First-principles data

We ran rev-vdW-DF2 on In₂BaTe₂Se₂ (space group C2) (remark: doubtful: it includes the strain energy of another functional's geometry) and found that its ΔE_mix vs. I422 BaIn₂Te₄ and I422 BaIn₂Se₄ is 12.41 meV/atom.
We ran rev-vdW-DF2 on In₂BaTe₃Se (space group C2) (remark: doubtful: it includes the strain energy of another functional's geometry) and found that its ΔE_mix vs. I422 BaIn₂Te₄ and I422 BaIn₂Se₄ is 11.06 meV/atom.